ZnAuCu [No. 74] by DFT-LDA → ΔH$_{f}$ 0.1 eV atom⁻¹